compound & space group & method & cell volume per atom [Å3/atom] \\
\hline
hexagonal NbTaN2 & #187 & GGA-PBEsol & 10.4 \\
trigonal Au2Li & #164 & optB88-vdW & 16.5 \\